crystal  symmetry  case  functional  calculated direct band gap [eV]  measured
zincblende zinc(II) sulfide  -  +2% [110] uniaxial strain  WC  1.896  unstrained ZnS (cubic, F-43m): band gap = 3.8 eV (single crystal)
triclinic VKOBr3Cl  P1, no. 1  +1.5% (001) biaxial strain  DFT-HSE06  2.053  -